DFT results

| Formula | Symmetry | Case | observed | Functional | Remark | Computed band gap [eV] |
|---|---|---|---|---|---|---|
| NbVO5 | P21/m | - | - | OFR2 | - | 2.04 |
| ordered Cs1.5Rb0.5NaAs | P3m1, No. 156 | - | - | hybrid DFT (HSE06) | - | 0.75 |
| Ag2RhBr6 | P-31m | sheet, 1 layer | - | r²SCAN+rVV10 | - | 0.00 |
| Sc5IrNi4(110) surface | P4/mmm, No. 123 | 4.4 Å slab | - | hybrid DFT (HSE06) | - | 0.00 |
| β-CsBiS2(001) surface | - | 10.8 Å slab | bulk CsBiS2 (β, CsSbS2 type, P21/c): band gap 1.43 eV | PBEsol+D3(BJ) | - | 1.74 |
| Au2GeBi2(010) surface | P-1, No. 2 | 12.0 Å slab | - | HSE12s | - | 0.00 |
| ScHfN | P3m1 | - | - | HISS | - | 0.00 |
| FeCoNi | Pnma, No. 62 | - | - | DFT (PBEsol) | - | 0.00 |
| Sc4NiCu2Ga | R-3m | - | - | DFT (PBEsol) | - | 0.00 |
| ordered Cd0.2Zn0.8Se0.8Te0.2(11-20) surface | R3m, No. 160 | 8.2 Å slab | - | hybrid DFT (HSE06) | - | 2.45 |
| SrAuBi2 | P4/nmm, No. 129 | - | - | vdW-DF3-opt1 | - | 0.00 |
| Ti5VIr6 | Immm | (001) surface, 6.1 Å film | - | DFT (PBEsol) | - | 0.00 |
| PbSnPo2 | R-3m, No. 166 | - | - | DFT (r2SCAN) | - | 0.17 |
| Co5Ni2 | C2/m, No. 12 | - | - | DFT (r2SCAN) | - | 0.00 |
| ordered Hf0.5Zr0.5Ag(110) surface | P4mm, No. 99 | 4.8 Å slab | - | DFT (r2SCAN) | - | 0.00 |
| CrPd3Au(001) surface | C2/c, No. 15 | 4.5 Å slab | - | hybrid DFT (HSE06) | not the ground state | 0.00 |